Calculated properties

## tetragonal V3Cr2 (I4/mmm)
r2SCAN meta-GGA results
Drude plasma frequency: 6.17 eV
√⟨v_F²⟩: 4.41 ×10⁵ m/s
product of electrical resistivity ρ and carrier mean free path λ: 6.00 ×10⁻¹⁶ Ω m²
lowest plasma frequency ωp: 5.16 eV
largest principal value of ωp: 6.61 eV
product of resistivity and electron mean free path along the most favourable axis: 5.24 ×10⁻¹⁶ Ω m²

## orthorhombic ScFe2GeC (Cmcm)
r2SCAN meta-GGA results
Drude plasma frequency: 2.28 eV
√⟨v_F²⟩: 2.83 ×10⁵ m/s
product of electrical resistivity ρ and carrier mean free path λ: 28.9 ×10⁻¹⁶ Ω m²
lowest plasma frequency ωp: 1.97 eV
largest principal value of ωp: 2.66 eV
product of resistivity and electron mean free path along the most favourable axis: 21.5 ×10⁻¹⁶ Ω m²

## tetragonal ScMnFeSi2 (I-4m2)
r2SCAN meta-GGA results
Drude plasma frequency: 3.56 eV
√⟨v_F²⟩: 4.14 ×10⁵ m/s
product of electrical resistivity ρ and carrier mean free path λ: 18.1 ×10⁻¹⁶ Ω m²
lowest plasma frequency ωp: 3.05 eV
largest principal value of ωp: 4.41 eV
product of resistivity and electron mean free path along the most favourable axis: 13.9 ×10⁻¹⁶ Ω m²

## tetragonal TaRhPdPt (I-4m2)
r2SCAN meta-GGA results
Drude plasma frequency: 4.79 eV
√⟨v_F²⟩: 4.80 ×10⁵ m/s
product of electrical resistivity ρ and carrier mean free path λ: 11.8 ×10⁻¹⁶ Ω m²
lowest plasma frequency ωp: 4.63 eV
largest principal value of ωp: 5.10 eV
product of resistivity and electron mean free path along the most favourable axis: 10.6 ×10⁻¹⁶ Ω m²

## monoclinic MnTeSe4 (C2/m)
r²SCAN+rVV10 results
Drude plasma frequency: 1.51 eV
√⟨v_F²⟩: 3.08 ×10⁵ m/s
product of electrical resistivity ρ and carrier mean free path λ: 70.2 ×10⁻¹⁶ Ω m²
lowest plasma frequency ωp: 1.36 eV
largest principal value of ωp: 1.59 eV
product of resistivity and electron mean free path along the most favourable axis: 64.5 ×10⁻¹⁶ Ω m²

## Hf3VSe8 (R-3m)
r²SCAN+rVV10 results
Drude plasma frequency: 1.40 eV
√⟨v_F²⟩: 2.78 ×10⁵ m/s
product of electrical resistivity ρ and carrier mean free path λ: 76.3 ×10⁻¹⁶ Ω m²
lowest plasma frequency ωp: 0.34 eV
largest principal value of ωp: 1.70 eV
product of resistivity and electron mean free path along the most favourable axis: 52.3 ×10⁻¹⁶ Ω m²

## Au5In (C2/m)
r2SCAN meta-GGA results
Drude plasma frequency: 8.13 eV
√⟨v_F²⟩: 12.7 ×10⁵ m/s
product of electrical resistivity ρ and carrier mean free path λ: 9.66 ×10⁻¹⁶ Ω m²
lowest plasma frequency ωp: 8.06 eV
largest principal value of ωp: 8.24 eV
product of resistivity and electron mean free path along the most favourable axis: 9.35 ×10⁻¹⁶ Ω m²

## tetragonal La2YMg3 (P4/mmm)
r2SCAN meta-GGA results
Drude plasma frequency: 2.77 eV
√⟨v_F²⟩: 2.90 ×10⁵ m/s
product of electrical resistivity ρ and carrier mean free path λ: 20.8 ×10⁻¹⁶ Ω m²
lowest plasma frequency ωp: 2.75 eV
largest principal value of ωp: 2.79 eV
product of resistivity and electron mean free path along the most favourable axis: 20.5 ×10⁻¹⁶ Ω m²

## YMg7Ni5 (Imm2)
r2SCAN meta-GGA results
Drude plasma frequency: 3.60 eV
√⟨v_F²⟩: 4.06 ×10⁵ m/s
product of electrical resistivity ρ and carrier mean free path λ: 16.6 ×10⁻¹⁶ Ω m²
lowest plasma frequency ωp: 2.85 eV
largest principal value of ωp: 4.25 eV
product of resistivity and electron mean free path along the most favourable axis: 12.9 ×10⁻¹⁶ Ω m²

## La2Pd3P (Fmmm)
r2SCAN meta-GGA results
Drude plasma frequency: 2.22 eV
√⟨v_F²⟩: 3.66 ×10⁵ m/s
product of electrical resistivity ρ and carrier mean free path λ: 40.1 ×10⁻¹⁶ Ω m²
lowest plasma frequency ωp: 1.48 eV
largest principal value of ωp: 2.69 eV
product of resistivity and electron mean free path along the most favourable axis: 29.3 ×10⁻¹⁶ Ω m²

## tetragonal Y2WRu5B2 (P4/mbm)
r2SCAN meta-GGA results
Drude plasma frequency: 3.40 eV
√⟨v_F²⟩: 3.50 ×10⁵ m/s
product of electrical resistivity ρ and carrier mean free path λ: 16.5 ×10⁻¹⁶ Ω m²
lowest plasma frequency ωp: 2.79 eV
largest principal value of ωp: 4.37 eV
product of resistivity and electron mean free path along the most favourable axis: 10.2 ×10⁻¹⁶ Ω m²

## rhombohedral Y2Pt2Zn15 (R-3m)
r2SCAN meta-GGA results
Drude plasma frequency: 4.22 eV
√⟨v_F²⟩: 5.53 ×10⁵ m/s
product of electrical resistivity ρ and carrier mean free path λ: 16.4 ×10⁻¹⁶ Ω m²
lowest plasma frequency ωp: 3.87 eV
largest principal value of ωp: 4.85 eV
product of resistivity and electron mean free path along the most favourable axis: 12.8 ×10⁻¹⁶ Ω m²

## orthorhombic Ni3Pt2Cu3 (Pmmm)
r2SCAN meta-GGA results
Drude plasma frequency: 5.51 eV
√⟨v_F²⟩: 4.48 ×10⁵ m/s
product of electrical resistivity ρ and carrier mean free path λ: 9.30 ×10⁻¹⁶ Ω m²
lowest plasma frequency ωp: 5.34 eV
largest principal value of ωp: 5.69 eV
product of resistivity and electron mean free path along the most favourable axis: 8.13 ×10⁻¹⁶ Ω m²

## triclinic Y4B3C4 (P-1)
r2SCAN meta-GGA results
Drude plasma frequency: 3.17 eV
√⟨v_F²⟩: 5.63 ×10⁵ m/s
product of electrical resistivity ρ and carrier mean free path λ: 28.9 ×10⁻¹⁶ Ω m²
lowest plasma frequency ωp: 1.94 eV
largest principal value of ωp: 3.77 eV
product of resistivity and electron mean free path along the most favourable axis: 21.4 ×10⁻¹⁶ Ω m²

## tetragonal Ti4CoGa (P4/mcc)
r2SCAN meta-GGA results
Drude plasma frequency: 1.80 eV
√⟨v_F²⟩: 1.28 ×10⁵ m/s
product of electrical resistivity ρ and carrier mean free path λ: 22.1 ×10⁻¹⁶ Ω m²
lowest plasma frequency ωp: 1.78 eV
largest principal value of ωp: 1.83 eV
product of resistivity and electron mean free path along the most favourable axis: 21.3 ×10⁻¹⁶ Ω m²

## orthorhombic Sc2CoNiAl (Imm2)
r2SCAN meta-GGA results
Drude plasma frequency: 4.28 eV
√⟨v_F²⟩: 4.06 ×10⁵ m/s
product of electrical resistivity ρ and carrier mean free path λ: 11.6 ×10⁻¹⁶ Ω m²
lowest plasma frequency ωp: 2.75 eV
largest principal value of ωp: 5.82 eV
product of resistivity and electron mean free path along the most favourable axis: 7.02 ×10⁻¹⁶ Ω m²

## tetragonal Fe3Ni (P4/mmm)
r2SCAN meta-GGA results
Drude plasma frequency: 6.54 eV
√⟨v_F²⟩: 5.71 ×10⁵ m/s
product of electrical resistivity ρ and carrier mean free path λ: 9.48 ×10⁻¹⁶ Ω m²
lowest plasma frequency ωp: 6.42 eV
largest principal value of ωp: 6.78 eV
product of resistivity and electron mean free path along the most favourable axis: 7.66 ×10⁻¹⁶ Ω m²

## La2Cu3Zn4Al (P-4m2)
r2SCAN meta-GGA results
Drude plasma frequency: 4.46 eV
√⟨v_F²⟩: 4.50 ×10⁵ m/s
product of electrical resistivity ρ and carrier mean free path λ: 11.9 ×10⁻¹⁶ Ω m²
lowest plasma frequency ωp: 3.39 eV
largest principal value of ωp: 4.91 eV
product of resistivity and electron mean free path along the most favourable axis: 9.78 ×10⁻¹⁶ Ω m²

## hexagonal Pd6GeSb2 (P-62m)
r2SCAN meta-GGA results
Drude plasma frequency: 4.23 eV
√⟨v_F²⟩: 4.67 ×10⁵ m/s
product of electrical resistivity ρ and carrier mean free path λ: 16.3 ×10⁻¹⁶ Ω m²
lowest plasma frequency ωp: 4.16 eV
largest principal value of ωp: 4.36 eV
product of resistivity and electron mean free path along the most favourable axis: 16.1 ×10⁻¹⁶ Ω m²

## tetragonal YSc4Mg (P4/mmm)
r2SCAN meta-GGA results
Drude plasma frequency: 2.35 eV
√⟨v_F²⟩: 2.46 ×10⁵ m/s
product of electrical resistivity ρ and carrier mean free path λ: 24.1 ×10⁻¹⁶ Ω m²
lowest plasma frequency ωp: 1.67 eV
largest principal value of ωp: 2.62 eV
product of resistivity and electron mean free path along the most favourable axis: 19.8 ×10⁻¹⁶ Ω m²

## tetragonal Zr2Rh (I4/mmm)
r2SCAN meta-GGA results
Drude plasma frequency: 3.99 eV
√⟨v_F²⟩: 4.01 ×10⁵ m/s
product of electrical resistivity ρ and carrier mean free path λ: 13.5 ×10⁻¹⁶ Ω m²
lowest plasma frequency ωp: 3.47 eV
largest principal value of ωp: 4.22 eV
product of resistivity and electron mean free path along the most favourable axis: 12.3 ×10⁻¹⁶ Ω m²

## Ca2LaGe4 (Immm)
r2SCAN meta-GGA results
Drude plasma frequency: 3.57 eV
√⟨v_F²⟩: 5.13 ×10⁵ m/s
product of electrical resistivity ρ and carrier mean free path λ: 20.9 ×10⁻¹⁶ Ω m²
lowest plasma frequency ωp: 2.89 eV
largest principal value of ωp: 4.54 eV
product of resistivity and electron mean free path along the most favourable axis: 14.0 ×10⁻¹⁶ Ω m²

## monoclinic Y4CTe (C2/c)
r2SCAN meta-GGA results
Drude plasma frequency: 1.81 eV
√⟨v_F²⟩: 2.31 ×10⁵ m/s
product of electrical resistivity ρ and carrier mean free path λ: 36.7 ×10⁻¹⁶ Ω m²
lowest plasma frequency ωp: 1.33 eV
largest principal value of ωp: 2.15 eV
product of resistivity and electron mean free path along the most favourable axis: 26.1 ×10⁻¹⁶ Ω m²

## tetragonal V8Ga (I4/mmm)
r2SCAN meta-GGA results
Drude plasma frequency: 3.10 eV
√⟨v_F²⟩: 2.24 ×10⁵ m/s
product of electrical resistivity ρ and carrier mean free path λ: 12.3 ×10⁻¹⁶ Ω m²
lowest plasma frequency ωp: 2.32 eV
largest principal value of ωp: 4.25 eV
product of resistivity and electron mean free path along the most favourable axis: 6.85 ×10⁻¹⁶ Ω m²

## rhombohedral Ti2CSb (R-3m)
r2SCAN meta-GGA results
Drude plasma frequency: 5.41 eV
√⟨v_F²⟩: 4.76 ×10⁵ m/s
product of electrical resistivity ρ and carrier mean free path λ: 8.71 ×10⁻¹⁶ Ω m²
lowest plasma frequency ωp: 3.52 eV
largest principal value of ωp: 6.15 eV
product of resistivity and electron mean free path along the most favourable axis: 6.89 ×10⁻¹⁶ Ω m²

## monoclinic Sc4AuAsTe2 (P2/m)
r2SCAN meta-GGA results
Drude plasma frequency: 2.63 eV
√⟨v_F²⟩: 3.07 ×10⁵ m/s
product of electrical resistivity ρ and carrier mean free path λ: 23.5 ×10⁻¹⁶ Ω m²
lowest plasma frequency ωp: 2.36 eV
largest principal value of ωp: 2.83 eV
product of resistivity and electron mean free path along the most favourable axis: 20.5 ×10⁻¹⁶ Ω m²

## monoclinic La4RuSe3 (P2/c)
r²SCAN+rVV10 results
Drude plasma frequency: 1.42 eV
√⟨v_F²⟩: 2.00 ×10⁵ m/s
product of electrical resistivity ρ and carrier mean free path λ: 52.2 ×10⁻¹⁶ Ω m²
lowest plasma frequency ωp: 1.18 eV
largest principal value of ωp: 1.58 eV
product of resistivity and electron mean free path along the most favourable axis: 44.4 ×10⁻¹⁶ Ω m²

## cubic NbNiCuIn (F-43m)
r2SCAN meta-GGA results
Drude plasma frequency: 4.18 eV
√⟨v_F²⟩: 4.29 ×10⁵ m/s
product of electrical resistivity ρ and carrier mean free path λ: 12.5 ×10⁻¹⁶ Ω m²

## tetragonal Ti2Au2In (P4/mbm)
r2SCAN meta-GGA results
Drude plasma frequency: 2.56 eV
√⟨v_F²⟩: 3.63 ×10⁵ m/s
product of electrical resistivity ρ and carrier mean free path λ: 30.2 ×10⁻¹⁶ Ω m²
lowest plasma frequency ωp: 1.97 eV
largest principal value of ωp: 3.45 eV
product of resistivity and electron mean free path along the most favourable axis: 17.7 ×10⁻¹⁶ Ω m²

## tetragonal NiPd4 (I4/mmm)
r2SCAN meta-GGA results
Drude plasma frequency: 6.17 eV
√⟨v_F²⟩: 4.77 ×10⁵ m/s
product of electrical resistivity ρ and carrier mean free path λ: 7.68 ×10⁻¹⁶ Ω m²
lowest plasma frequency ωp: 5.42 eV
largest principal value of ωp: 6.51 eV
product of resistivity and electron mean free path along the most favourable axis: 6.63 ×10⁻¹⁶ Ω m²

## hexagonal Pa2ScB6C3 (P6/mmm)
r2SCAN meta-GGA results
Drude plasma frequency: 3.40 eV
√⟨v_F²⟩: 3.10 ×10⁵ m/s
product of electrical resistivity ρ and carrier mean free path λ: 14.9 ×10⁻¹⁶ Ω m²
lowest plasma frequency ωp: 3.17 eV
largest principal value of ωp: 3.84 eV
product of resistivity and electron mean free path along the most favourable axis: 11.7 ×10⁻¹⁶ Ω m²

## orthorhombic Zr3Ni6As5 (Pmmn)
r2SCAN meta-GGA results
Drude plasma frequency: 2.61 eV
√⟨v_F²⟩: 2.82 ×10⁵ m/s
product of electrical resistivity ρ and carrier mean free path λ: 21.9 ×10⁻¹⁶ Ω m²
lowest plasma frequency ωp: 1.98 eV
largest principal value of ωp: 3.34 eV
product of resistivity and electron mean free path along the most favourable axis: 14.1 ×10⁻¹⁶ Ω m²